Computed values

intermetallic TaVMo₆ (P4/mmm), neutral vanadium on the Mo site (site 1 of 3), 32-atom simulation cell / GGA-PBEsol / DOS near EF (about ±0.4 eV) 0.554 states/eV per atom